MgAl$_{2}$Se$_{4}$ (I$\bar{4}$2m) by DFT-HSE06 => lowest zone-centre optic mode frequency (negative when imaginary) 92.60 cm-1
Ti2Pt (C2/m) by SOGGA => DOS within ~0.4 eV of E$_{F}$ 0.719 states/eV per atom